At the dielectric-dependent PBE0 level, the amorphous Al0.5Be0.5O1.07N0.12/GaN interface (remark: a learned potential made the glass) shows a calculated insulator gap of 7.03 eV.

According to dielectric-dependent PBE0, the amorphous Al0.5Er0.5O1.09N0.27/GaN interface (remark: a learned potential made the glass; 4f levels left out) has a calculated insulator gap of 4.95 eV.

At the dielectric-dependent PBE0 level, the amorphous Ti0.8Ta0.2O2.1/GaN interface (remark: a learned potential made the glass) shows a calculated insulator gap of 4.87 eV.

According to dielectric-dependent PBE0, amorphous Hf2Y2O7 on 4H-SiC (remark: a learned potential made the glass) has a calculated insulator gap of 6.18 eV.

According to dielectric-dependent PBE0, amorphous AlGaO3 on GaN (remark: a learned potential made the glass) has a calculated insulator gap of 5.83 eV.

According to dielectric-dependent PBE0, amorphous Al0.8Si0.2O1.6 on GaN (remark: a learned potential made the glass) has a calculated insulator gap of 7.53 eV.

According to dielectric-dependent PBE0, the amorphous Y0.6B0.4O1.5/4H-SiC interface (remark: a learned potential made the glass) has a calculated insulator gap of 6.82 eV.

At the dielectric-dependent PBE0 level, the amorphous Hf0.8Ho0.2O1.63N0.18/GaN interface (remark: a learned potential made the glass; 4f levels left out) shows a calculated insulator gap of 5.14 eV.